{"compound": "pristine W(110)", "system": "reaction Hf(OiPr)4 → C12H27HfO4* + H* (by C-H scission; Hf(OiPr)4 = tetraisopropoxohafnium) at a full inhibitor layer of butanethiol (bound by BuSH → C4H9S* + ½ H2; 6.1 per nm²), less one molecule per cell,, 1.48 nm² of surface per supercell", "method": "r²SCAN+rVV10", "remark": "not checked against measurements; the reference layer relaxed to a lower form", "transition-state energy relative to the separated reactants [eV]": 0.64, "surface reaction barrier starting from the adsorbed state [eV]": 1.39, "shift of the transition-state energy by the inhibitor, inhibited less uninhibited surface, each at its best site [eV]": 3.99, "ΔE_rxn (separated reactants → adsorbed products) [eV]": 0.11}
{"compound": "pristine (100) surface of TiN", "system": "reaction Ru(EtCp)2 → C14H17Ru* + H* (by C-H scission, on the surface's metal atoms; Ru(EtCp)2 = bis(ethylcyclopentadienyl)ruthenium) at a full inhibitor layer of p-toluidine (bound by toluidine → C7H8N* + ½ H2; 5.6 per nm²), 1.78 nm² of surface per supercell", "method": "rev-vdW-DF2//r²SCAN+rVV10", "remark": "not checked against measurements; a surface atom is drawn up, over an unknown barrier; from a constrained structure, not a true saddle; its electronic state is in doubt", "transition-state energy relative to the separated reactants [eV]": 6.79, "surface reaction barrier starting from the adsorbed state [eV]": 7.31, "shift of the transition-state energy by the inhibitor, inhibited less uninhibited surface, each at its best site [eV]": 6.31}
{"compound": "bare Cu(100)", "system": "reaction MoCl5 → MoCl4* + Cl* at a full inhibitor layer of (dimethylamino)trimethylsilane (bound by SiMe3(NMe2) → SiC5H14N* + ½ H2; 2.0 per nm²), 1.01 nm² cell", "method": "rev-vdW-DF2//r²SCAN+rVV10", "remark": "not checked against measurements; an unconfirmed saddle", "transition-state energy relative to the separated reactants [eV]": -1.43, "shift of the transition-state energy by the inhibitor, inhibited less uninhibited surface, each at its best site [eV]": 1.52}
{"compound": "bare noncrystalline HfO2", "system": "reaction Ru(tmm)(CO)3 → Ru(tmm)(CO)2* + CO (Ru(tmm)(CO)3 = tricarbonyl(trimethylenemethane)ruthenium) at a full inhibitor layer of aniline (bound by aniline → C6H6N* + H*; 1.7 per nm²), 1.19 nm² of surface per supercell", "method": "r²SCAN+rVV10", "remark": "not checked against measurements; an unconfirmed saddle; one patch of a glass that a learned potential made", "transition-state energy relative to the separated reactants [eV]": 1.17, "surface reaction barrier starting from the adsorbed state [eV]": 1.94, "shift of the transition-state energy by the inhibitor, inhibited less uninhibited surface, each at its best site [eV]": 1.03}
{"compound": "a-SiO2 slab with 4.1 surface OH per nm²", "system": "reaction O-[C3H9Si]* + AlHMe2 → O-AlHMe* + [C3H9Si]Me (AlHMe2 = hydridodimethylaluminium) at a full inhibitor layer of (dimethylamino)trimethylsilane (bound by SiMe3(NMe2) + H* → SiC3H9* + C2H7N; 2.8 per nm²), less one molecule per cell,, 1.45 nm² of surface per supercell", "method": "ωB97M-V//r²SCAN+rVV10", "remark": "not checked against measurements; one patch of a glass that a learned potential made; the slab has a lower form", "transition-state energy relative to the separated reactants [eV]": 0.64, "surface reaction barrier starting from the adsorbed state [eV]": 1.62, "ΔE_rxn (separated reactants → adsorbed products) [eV]": -0.47, "reaction energy including product desorption, relative to the separated reactants [eV]": -0.42}
{"compound": "pristine Ru(0001)", "system": "reaction [C7H5O2]* + Ru(tmm)(CO)3 → [C7H5O2]Ru(tmm)(CO)2* + CO (Ru(tmm)(CO)3 = tricarbonyl(trimethylenemethane)ruthenium) at a full inhibitor layer of benzoic acid (bound by PhCOOH → C7H5O2* + ½ H2; 1.9 per nm²), 1.57 nm² of surface per supercell", "method": "r²SCAN+rVV10", "remark": "not checked against measurements; an unconfirmed saddle", "transition-state energy relative to the separated reactants [eV]": 1.21, "surface reaction barrier starting from the adsorbed state [eV]": 1.87}